Computed values

* rhombohedral Ba3Be3As2PH3 in R3: r2SCAN meta-GGA elastic Debye temperature 379.8 K
* cubic HfZrMoRh in F-43m, Ni at the Rh position, 1 in every 8 substituted: DFT (PBEsol) substitution energy 1.0 eV
* Au6CuAl2 in Fmmm, (001) surface, 12.4 Å film: HSEsol calculated band gap 0.0 eV
* trigonal CsFeS2O8 in P-3: DFT (PBEsol) (remark: not the ground state) elastic constant C13 15.80 GPa, elastic constant C33 32.43 GPa, elastic constant C44 16.86 GPa, largest spin moment on one atom 3.952 μB, Poisson's ratio (Hill average) 0.195
* tetragonal Ca4LaSe5 in I4/mmm: HSE06 hybrid DFT density of states within about 0.4 eV of the Fermi level 0.148 states/eV per atom
* Ba2VS4 in I4/mmm: r2SCAN meta-GGA net magnetic moment 0.1 μB/atom
* (001) orthorhombic Rh6Zn5B surface in Immm, 6.1 Å thick film: HSE06 hybrid DFT density of states within about 0.2 eV of the Fermi level 0.424 states/eV per atom
* monoclinic Y2RhSn in P21/m: r²SCAN+SOC (remark: doubtful: it includes the strain energy of another functional's geometry) formation energy -0.9 eV/atom